| Formula | Space group | System | Method | Result |
|---|---|---|---|---|
| tetragonal GeN4Si2Zn | I-4, no. 82 | uniaxial [001] strain of -3%, laterally clamped | MACE-MPA-0 (machine-learned potential) | energy relative to the unstrained structure 6.053 meV atom⁻¹; uniaxial stress σ (positive in tension) -5.663 GPa |
| tetragonal chromium monoboride | I41/amd, no. 141 | ε_[100] = -0.5%, uniaxial | CHGNet 0.3.0 (machine-learned potential) | energy relative to the unstrained structure 0.099 meV atom⁻¹; uniaxial stress σ (positive in tension) -0.814 GPa |
| gallium antimonide (GaSb) | - | ε_[110] = +3%, uniaxial | MACE-MPA-0 (machine-learned potential) | energy relative to the unstrained structure 5.385 meV atom⁻¹; uniaxial stress σ (positive in tension) 1.906 GPa |
| trigonal ordered Ge0.875Si0.125 | P3m1, no. 156 | ε_biax = +3% in the (0001) plane, all other strains zero | PET-MAD-S 1.6 (machine-learned potential) | energy relative to the unstrained structure 18.94 meV atom⁻¹; average in-plane stress (tensile positive) 4.189 GPa |